gaseous c-C4F8, name: octafluorocyclobutane by ωB97M-V//ωB97X-D3(BJ) → contribution of fluorine 2p atomic orbitals to the molecular orbital that loses an electron on vertical ionization 53 %, contribution of carbon 2p atomic orbitals to the molecular orbital that loses an electron on vertical ionization 39 %, contribution from outside the free atoms' occupied shells to the orbital emptied by vertical ionisation 7 %, r_rms of the orbital vacated on vertical ionisation 1.9 Å
B + Sr system (two neutral atoms in free space), energetically most favorable electronic state identified by scalar-relativistic r2SCAN → HOMO eigenvalue at an interatomic distance of 0.125 Å -3.85 eV, HOMO eigenvalue at an interatomic distance of 0.15 Å -3.80 eV, HOMO eigenvalue at an interatomic distance of 0.2 Å -3.77 eV, HOMO eigenvalue at an interatomic distance of 0.25 Å -3.75 eV, HOMO eigenvalue at an interatomic distance of 0.3 Å -3.54 eV, HOMO eigenvalue at an interatomic distance of 0.35 Å -3.51 eV
Cu (Fm-3m), cleavage through a sheet of Li on Cu sites in the (111) plane, 4.52 Li per nm² or 1 per 4 primitive cells of the plane, neutral cell, cut between atomic planes 2.06 Å apart by DFT-r2SCAN (remark: this method missed its lab check) → segregation energy per Li atom from the bulk to the relaxed fracture surface (negative for an embrittler) -0.41 eV, change in relaxed work of separation ΔW_sep/W_sep,0 relative to the pure crystal -9.5 %
uncovered (0001) face of cobalt, C atom (in C3H7ClSi; bonded to 2 H and 2 C) of reacted Si(nPr)Cl3 (split into C3H7ClSi (on Co) and 2 × Cl (on Co)), θ = 1.19 nm⁻² by r2SCAN ΔSCF on r2SCAN+rVV10 geometries (remark: its lab check passed, but had no case like this; other products may be lower; the hole is probably overscreened in this small cell; a charge-transfer final state, so the main line may lie higher) → binding energy of the C 1s photoemission line (zero at the Fermi level, calibrated using one measured line) 284.72 eV
the reactant complex of the gas-phase silylation Al(CH3)2Cl + SiH2Cl2 → Al(SiHCl2)(CH3)Cl + CH4, singlet by ωB97X-D3(BJ) → d(Al–C) for the bond broken by the reaction 1.94 Å, Mayer bond index of the Al-C bond that the reaction cleaves 1.10, d(H–Si) for the bond broken by the reaction 1.47 Å, Mayer bond index of the H-Si bond that the reaction cleaves 0.95, separation of the aluminum and silicon atoms between which the reaction forms a bond 3.54 Å, aluminum-silicon bond order from Mayer analysis for the bond that the reaction forms 0.00
RuAl (Pm-3m), randomly placed interstitial C atoms, 6.1 per 100 lattice sites by DFT-PBEsol → shortest C–C distance 3.07 Å, closest C···Al contact 1.89 Å, closest C···Ru contact 1.94 Å, shortest Al–Al distance 2.39 Å, closest Al···Ru contact 2.39 Å, shortest Ru–Ru distance 2.81 Å
hydroxylated monoclinic ZrO2(-111), with 4.5 bridging OH per nm², reaction O-H* + Ru(tmm)(CO)3 → O-Ru(CO)3(tmm·H)* (Ru(tmm)(CO)3 = tricarbonyl(trimethylenemethane)ruthenium) at a full inhibitor layer of butanal (bound by butanal + H* → C4H9O*; 3.0 per nm²), 1.33 nm² cell by r2SCAN+rVV10 (remark: not checked against measurements) → reaction energy to the adsorbed products, relative to the separated reactants 0.84 eV
SiCl2(NH2)2(g) dissociating to SiCl2(NH2)(g) and NH2(g) by ωB97M-V//ωB97X-D3(BJ) (remark: not checked against measurements) → bond dissociation energy (BDE) at 0 K 4.82 eV
Si3H8 adsorbed on Si-terminated ZrSi2(021) (axes c < a < b) by detailed balance with unit sticking on optB88-vdW//rev-vdW-DF2 (remark: the same calculation in rev-vdW-DF2 missed its lab check on binding energies; a pose with a barely broken bond is lower; some starts fell apart, so it may be short-lived) → log10 of the thermal desorption rate constant k_des in s⁻¹ at 200 °C 9.6, log10 of the thermal desorption rate constant k_des in s⁻¹ at 300 °C 11.0, log10 of the thermal desorption rate constant k_des in s⁻¹ at 400 °C 11.9
InGaZnO4 in the amorphous state, O atom (bonded to 3 In and 1 Ga at 2.11 to 2.25 Å), pristine, quenched model 3 by DFT-r2SCAN (remark: such values missed their lab check; a learned potential made the glass) → nuclear quadrupole coupling constant C_Q of ¹⁷O -2.30 MHz, ηQ 0.36
a-InGaZnO (In:Ga:Zn = 10:1:1), O vacancy (charge +1; the missing O was bonded to 3 In; nearest metals In at 1.7 Å, In at 2.2 Å, In at 2.3 Å, In at 3.2 Å and In at 3.6 Å) by HSE06 on r2SCAN geometries (remark: not checked against measurements; a learned potential made the glass; this form is never the stable one in HSE06) → overall ESR hyperfine broadening from In, Ga and H nuclei (standard deviation σ) 370.3 mT, standard deviation of the full EPR spectrum due to In, Ga and H hyperfine splittings excluding the largest-contributing nucleus 26.4 mT, spin participation ratio (as a fraction of a cell of about 180 atoms) 0.035
Ti + Sb system (two neutral atoms in free space), lowest electronic state found, relative to the separated-atom limit by scalar-relativistic ωB97M-V (remark: not checked against measurements) → interatomic potential energy U(r) at r = 0.25 Å 11418.3 eV, interatomic potential energy U(r) at r = 0.3 Å 7373.3 eV, interatomic potential energy U(r) at r = 0.35 Å 4970.0 eV, interatomic potential energy U(r) at r = 0.4 Å 3485.7 eV, interatomic potential energy U(r) at r = 0.45 Å 2530.2 eV, interatomic potential energy U(r) at r = 0.5 Å 1885.4 eV
fluorinated wurtzite ZnO(0001), with 5.6 bridging F per nm², surface Zn atom (bonded to 3 O and 2 F; 1.1 Å below the surface's top heavy atom; one of 6 alike) by HSE06 ΔSCF on r2SCAN+rVV10 geometries (remark: its lab check passed, but had no case like this; the slab has an unscreened polarization field; the slab's own field lowers the top's lines by roughly 0.2 eV against the substrate's) → EB(Zn 2p3/2) − EB(substrate Zn 2p3/2) 0.58 eV
SnO2:As (P42/mnm, 4.17% of the Sn sublattice, [As] = 1.1×10²¹ cm⁻³), regularly spaced neutral dopants, constrained to the pristine r2SCAN cell, no SO coupling by LAK on r2SCAN geometries (remark: not checked against measurements) → height of the Fermi level above the conduction band bottom for rigid-band doping of the pure crystal to the same free-electron density 1.250 eV, rigid-band density of states at the Fermi level of the undoped host at the same electron concentration 1.8e+21 per eV per cm³
the gas-phase dissociative electron attachment e⁻ + 1-C6H12 → CH2CHCH2CH2CH2⁻ + CH3, parent molecule: 1-hexene by r2SCAN-D4//ωB97X-D3(BJ) (remark: not checked against measurements) → Eth (thermochemical, 0 K) 3.44 eV
hydroxylated α-Al2O3 (0001) facet with bridge-bonded OH at a surface concentration of 15.3/nm², C atom (in C3H7AlO; bonded to 3 H and C; one of 2 alike) of the adsorbed product of the step O-H* + O-AlMe(OiPr)* → (O)2Al(OiPr)* + CH4 (earlier: AlMe2(OiPr) monomer binds at O-H and loses Me as CH4), θ = 0.73 nm⁻² by PBEsol ΔSCF on r2SCAN+rVV10 geometries (remark: its lab check passed, but had no case like this; the product may have lower forms) → carbon 1s ionisation energy referred to the adsorbate-free surface's vacuum level after calibration against a single measured line 289.19 eV
the gas-phase reaction Ti(CH2Ph)Cl3 → TiCl3 + CH2Ph by r2SCAN-D4//PBE0-D3(BJ) → bond dissociation enthalpy (BDE) at 298 K 184.2 kJ/mol
beta-Si3N4 (P63/m), interstitial C, charge +3, spin 1/2, about Cs symmetry, nucleus: Si with 4 N at 1.67 to 1.89 Å and 1 C at 2.18 Å, 2.18 Å from the atom with the most spin, mean of 2 alike by PBEsol on HSE06 geometries → Voronoi spin population of the atom 0.009 electrons
amorphous SiO2, reaction Si-O + H2S → Si-SH + H-O of one molecule with one Si-O bond, at one 1.64 Å bond picked for a low product, with the attacked Si bonded to 4 O, and the leaving O to 2 Si at an angle of 128° to the bond, in the product by r2SCAN+rVV10 (remark: a learned potential made the glass) → r(Si_attacked–O_leaving) 2.86 Å, Si–S distance (attacked atom to the molecule's S) 2.11 Å, distance between the attacking molecule's sulfur and the transferring hydrogen 3.44 Å, distance between the leaving-group oxygen and the transferring hydrogen 0.97 Å
monoclinic HfO2 (P21/c), interstitial H next to interstitial N, charge +2, C1 symmetry, local vibrational mode: the 4th highest of 4 by DFT-r2SCAN (remark: its lab check passed, but had no case like this; the structure may be metastable in r2SCAN) → harmonic frequency ω 924 cm-1, harmonic frequency ω with nitrogen-15 substituted for the defect's nitrogen-14 atom 907 cm-1
diamond cubic Si (Fd-3m), C on Si's site next to interstitial N, charge 0, spin 1/2, about C1 symmetry, nucleus: Si with 4 Si at 2.36 to 2.45 Å, 3.37 Å from the atom with the most spin by PBEsol on HSE06 geometries → Voronoi spin population of the atom 0.040 electrons
1T-HfS2 (P-3m1), Zn at the Hf position by r2SCAN+rVV10 → Zn–S nearest-neighbour bond length for charge 0 2.28 Å, displacement of Zn from the lattice site in charge state 0 0.96 Å, Zn–S nearest-neighbour bond length for charge -2 2.54 Å, displacement of Zn from the lattice site in charge state -2 0.03 Å
clean Ta(110) single-crystal surface, ordered monolayer of the phosphonic acid C8H19O3P (R-PO(OH)2 → RPO3H* + ½ H2, R = octyl), 4.35 × 10¹⁴ molecules/cm², 1 per cell by rev-vdW-DF2 → number of gauche defects in the tails 0 per cell, mean count of surface attachment bonds 2 per molecule, mean bonding distance between oxygen in the molecule and tantalum in the surface 2.13 Å
ZrO2 (polar orthorhombic, Pca2_1) co-doped with Al on 6.25% and Ge on 3.12% of cation sites, with charge-compensating vacancies on 1.56% of the O sublattice, σ = 0, Zr29Al2GeO63 SQS (one configuration), homogeneous P reversal through Pbcm, O anions traversing the metal planes by DFT (LDA) (remark: the same calculation in r2SCAN+rVV10 missed its lab check; the polar phase is strongly distorted; real films switch at far lower fields) → forward intrinsic coercive field (maximum-slope estimate from the switching path) 17.6 MV/cm, ideal coercive field from the steepest point of the switching energy profile, backward 14.7 MV/cm
D022 Al3Hf (I4/mmm), D022 structure by RPBE + Boltzmann transport (remark: the same calculation in r2SCAN missed its lab check) → a-axis phonon-limited resistivity at 373 K 13.5 μΩ cm, phonon-limited electrical resistivity along c at 373 K 14.6 μΩ cm, direction-averaged phonon-limited resistivity at 373 K 13.8 μΩ cm
AlCl3 adsorbed on the clean AlN(10-10) surface, molecularly adsorbed at 1.08 per nm² by ωB97M-V//r2SCAN+rVV10 (remark: not checked against measurements; counts from the monomer, though the vapour can be largely dimers; at best metastable, as a reacted form is lower in r2SCAN+rVV10) → adsorption energy (negative if bound) -4.40 eV
splitting of chemisorbed CH3CH(CH3)NCHCNC(CH3)CH3 into adsorbed CH3CH(CH3)NCHCNC(CH2)CH3 and a hydrogen adatom on Si-terminated NiSi2(111) by harmonic transition-state theory on optB88-vdW//rev-vdW-DF2 (remark: the same calculation in rev-vdW-DF2 missed its lab check on barriers) → log₁₀ of the forward rate constant kf (s⁻¹) at 200 °C 6.6, log₁₀ of the forward rate constant kf (s⁻¹) at 300 °C 7.9, log₁₀ of the forward rate constant kf (s⁻¹) at 400 °C 8.8, log10 of the reverse reaction rate per site in s⁻¹ at unit coverages and 300 °C 5.6
gaseous SiOBr, name: bromooxosilicon by ωB97M-V//ωB97X-D3(BJ) → Br-centred 4p character of the orbital holding the additional electron in the structurally relaxed anion 32 %, O-centred 2p character of the orbital holding the additional electron in the structurally relaxed anion 25 %, Si-centred 3s character of the orbital holding the additional electron in the structurally relaxed anion 25 %, Si-centred 3p character of the orbital holding the additional electron in the structurally relaxed anion 13 %, share of the attached electron's orbital in the relaxed anion not accounted for by the isolated atoms' occupied shells 4 %, r.m.s. radius of the attached electron's orbital in the geometry-optimised anion 2.1 Å
single N-for-O substitution in an amorphous oxide with cation composition In:Ga:Zn = 3:2:1, at an O site originally bonded to Ga at 1.88 Å, Zn at 2.15 Å, In at 2.17 Å, Ga at 2.25 Å, Fermi level at the conduction band minimum, against ½N2 and ½O2 by DFT-r2SCAN (remark: a learned potential made the glass; not checked against measurements, and a related check on crystals missed; a single hole may be bound too weakly; one site in one model) → defect formation energy, q = 0 4.43 eV
*PF3 → *PF2 + *F over Ru(0001) by RPBE//rev-vdW-DF2 → Ea from the adsorbed reactant 1.07 eV, TS energy vs. gas-phase reactant -0.14 eV
adsorbed Cu monomer on S-modified Ir(111) (¼ ML S) by r2SCAN+rVV10 (remark: the added element's arrangement is assumed) → nearest S neighbor distance in the transition-state geometry of the most favorable hop 2.20 Å, adatom height at the transition state of the easiest hop, relative to the clean surface's outermost atom 0.36 Å, Bader charge in the transition state (TS) of the easiest hop 0.43 e, magnitude of the Hirshfeld atomic spin population N↑ − N↓ of the adatom at the easiest hop's saddle point 0.00 μB
[Co(NH3)4(OH)(H2O)]2+ in water, six-coordinate octahedral, total spin 0 by ωB97M-V/SMD//B3LYP-D4 with no outer waters → lowest Wiberg bond order from Co to ammonia 0.36, highest Wiberg bond order from Co to ammonia 0.47, Wiberg bond index (WBI) between Co and the hydroxo ligand 0.48, Co–OH₂ bond order (Wiberg) 0.26